First-principles data

We ran TM on La3Y3Zn3Al2Ga (Imm2) (remark: doubtful: it includes the strain energy of another functional's geometry) and found that its excess enthalpy over a mechanical mixture of F-43m LaYZnAl and F-43m LaYZnGa is -0.701 meV atom⁻¹.